First-principles data

At the r2SCAN meta-GGA level, CaGa4Ti2(100) surface in No. 139 (film thickness 10.2 Å) shows a mean distance to the nearest neighbour of 2.687 Å, a distance between the film's outermost nuclei of 9.440 Å and a shortest distance between two atoms of 2.496 Å.
According to HSE06 hybrid DFT, Cl4F2Rb2V(110) surface in No. 12 (film thickness 5.6 Å) has a mean distance to the nearest neighbour of 2.316 Å, a distance between the film's outermost nuclei of 3.175 Å and a shortest distance between two atoms of 1.777 Å.
At the r²SCAN+D3(BJ) level, a sheet of NbSn2S6 in P-31m (3 layers) shows a mean distance to the nearest neighbour of 2.479 Å, a height between the outermost atoms of 14.59 Å and a mean spacing of the layers of 5.869 Å.
At the r2SCAN meta-GGA level, chrome carbide(110) surface in No. 63 (film thickness 8.0 Å) shows a mean distance to the nearest neighbour of 1.921 Å, a distance between the film's outermost nuclei of 6.776 Å and a shortest distance between two atoms of 1.849 Å.
According to r2SCAN meta-GGA, C3Cr2NTi2(11-20) surface in No. 166 (film thickness 7.3 Å) has a mean distance to the nearest neighbour of 1.980 Å, a distance between the film's outermost nuclei of 6.016 Å and a shortest distance between two atoms of 1.854 Å.
At the DFT (PBEsol) level, AuBaBiSe3(010) surface in No. 11 (film thickness 4.2 Å) shows a mean distance to the nearest neighbour of 2.663 Å, a distance between the film's outermost nuclei of 2.869 Å and a shortest distance between two atoms of 2.510 Å.
At the r2SCAN meta-GGA level, InSb2Ti6(10-10) surface in No. 189 (film thickness 12.5 Å) shows a mean distance to the nearest neighbour of 2.761 Å, a distance between the film's outermost nuclei of 10.74 Å and a shortest distance between two atoms of 2.667 Å.
At the r2SCAN meta-GGA level, In3Sb2(10-10) surface in No. 164 (film thickness 8.5 Å) shows a mean distance to the nearest neighbour of 2.933 Å, a distance between the film's outermost nuclei of 7.152 Å and a shortest distance between two atoms of 2.808 Å.
According to HSE06 hybrid DFT, the (11-20) surface of NaLi2LaP2 in P-3m1 (8.6 Å film) has a mean distance to the nearest neighbour of 2.599 Å, a distance between the film's outermost nuclei of 6.800 Å and a shortest distance between two atoms of 2.447 Å.
At the r2SCAN meta-GGA level, the (100) surface of ZrTi3Ge2 in I4mm (7.4 Å film) shows a mean distance to the nearest neighbour of 2.661 Å, a distance between the film's outermost nuclei of 5.932 Å and a shortest distance between two atoms of 2.549 Å.
According to r2SCAN meta-GGA, the (100) surface of WP2 in Cmc21 (6.3 Å film) has a mean distance to the nearest neighbour of 2.260 Å, a distance between the film's outermost nuclei of 5.222 Å and a shortest distance between two atoms of 2.163 Å.
According to HSE06 hybrid DFT, the (010) surface of Mn2HfWO8 in Cmmm (10.5 Å film) (remark: not the ground state) has a mean distance to the nearest neighbour of 1.914 Å, a distance between the film's outermost nuclei of 9.567 Å and a shortest distance between two atoms of 1.805 Å.
According to r2SCAN meta-GGA, the (11-20) surface of PtNi2Si4 in R-3m (5.5 Å film) has a mean distance to the nearest neighbour of 2.281 Å, a distance between the film's outermost nuclei of 3.762 Å and a shortest distance between two atoms of 2.234 Å.
At the DFT (PBEsol) level, CoSc4(101) surface in No. 87 (film thickness 11.9 Å) shows a mean distance to the nearest neighbour of 2.521 Å, a distance between the film's outermost nuclei of 11.15 Å and a shortest distance between two atoms of 2.329 Å.
At the r2SCAN meta-GGA level, AuPt2Zn3(110) surface in No. 123 (film thickness 6.0 Å) shows a mean distance to the nearest neighbour of 2.636 Å, a distance between the film's outermost nuclei of 4.275 Å and a shortest distance between two atoms of 2.561 Å.
According to HSE06 hybrid DFT, the (100) surface of SrTcO3 in C2/m (18.2 Å film) has a mean distance to the nearest neighbour of 1.990 Å, a distance between the film's outermost nuclei of 15.95 Å and a shortest distance between two atoms of 1.797 Å.